Simulation summary

crystal  symmetry  system  functional  remark  result
rhombohedral Zn3Cd5SSe7  R3m  -2.4% (0001) biaxial strain  PET-OMat-S (machine-learned potential)  -  E(ε) − E(0) 8.669 meV atom⁻¹; mean in-plane stress σ_∥ (positive = tensile) -2.196 GPa
cubic tungstia  Pm-3m  -2% (110) biaxial strain  PET-OMAD-S (machine-learned potential)  -  E(ε) − E(0) 15.54 meV atom⁻¹; mean in-plane stress σ_∥ (positive = tensile) -9.305 GPa
monoclinic Ge3N2P2  Pm  -2% (001) biaxial strain  SevenNet-0 (machine-learned potential)  -  E(ε) − E(0) 3.468 meV atom⁻¹; mean in-plane stress σ_∥ (positive = tensile) -1.662 GPa
monoclinic Ta3VO10 (tantalum vanadium oxide)  Pm  -1.5% (100) biaxial strain  GGA-PBEsol  -  E(ε) − E(0) 8.147 meV atom⁻¹; mean in-plane stress σ_∥ (positive = tensile) -6.501 GPa
CuPt-ordered AlGaAs2  -  +1% (0001) biaxial strain  PBE+D3(BJ)  -  E(ε) − E(0) 2.202 meV atom⁻¹; mean in-plane stress σ_∥ (positive = tensile) 1.516 GPa
monoclinic Co4Ge7Si  C2  -1.5% [100] uniaxial strain  PET-OMat-S (machine-learned potential)  -  E(ε) − E(0) 1.687 meV atom⁻¹; uniaxial stress (+ tensile, − compressive) -2.511 GPa
zinc-blende BeSe  F-43m  -2.4% uniaxial strain along [111]  GFN1-xTB (tight binding)  -  E(ε) − E(0) 6.242 meV atom⁻¹; uniaxial stress (+ tensile, − compressive) -4.954 GPa
cubic NbNiSi (niobium nickel silicide)  F-43m  -0.75% (111) biaxial strain  SevenNet-0 (machine-learned potential)  -  E(ε) − E(0) 0.506 meV atom⁻¹; mean in-plane stress σ_∥ (positive = tensile) -0.678 GPa
orthorhombic CdHg2ZnS4 (cadmium mercury zinc sulfide)  Amm2  +4.5% (100) biaxial strain  GGA-PBEsol  -  E(ε) − E(0) 28.73 meV atom⁻¹; mean in-plane stress σ_∥ (positive = tensile) 4.329 GPa
D019 Ti3Ga  P63/mmc  -0.75% uniaxial strain along [11-20]  PET-MAD-S 1.6+D3(BJ) (machine-learned potential)  -  E(ε) − E(0) 0.358 meV atom⁻¹; uniaxial stress (+ tensile, − compressive) -0.989 GPa
trigonal GaAl2N3 (gallium aluminum nitride)  P-3m1  +2.4% (0001) biaxial strain  SevenNet-l3i5 (machine-learned potential)  -  E(ε) − E(0) 19.07 meV atom⁻¹; mean in-plane stress σ_∥ (positive = tensile) 13.69 GPa
TaNbP2  Imm2  +2.25% uniaxial strain along [010], other dimensions held  GGA-PBE  -  E(ε) − E(0) 8.000 meV atom⁻¹; uniaxial stress (+ tensile, − compressive) 7.117 GPa
orthorhombic Sn2GeSiO8  Cmm2  +2% (001) biaxial strain, out-of-plane dimension fixed  rigid-ion Morse (force field)  -  E(ε) − E(0) 13.22 meV atom⁻¹; mean in-plane stress σ_∥ (positive = tensile) 9.589 GPa
Fe2CoAu  P4/mmm  -1.5% biaxial strain in the (110) plane  SevenNet-l3i5 (machine-learned potential)  doubtful: it relaxed to a cell whose proportions differ from the given one's by over 8%  E(ε) − E(0) 5.041 meV atom⁻¹; mean in-plane stress σ_∥ (positive = tensile) -4.016 GPa
orthorhombic HgSnSeTe  Pmm2  +1.5% [010] uniaxial strain  PET-OMat-S (machine-learned potential)  -  E(ε) − E(0) 1.343 meV atom⁻¹; uniaxial stress (+ tensile, − compressive) 0.930 GPa
Mn2SeTe  C222  -1% uniaxial strain along [001]  MACE-MPA-0+D3(BJ) (machine-learned potential)  doubtful  E(ε) − E(0) 0.237 meV atom⁻¹; uniaxial stress (+ tensile, − compressive) -0.272 GPa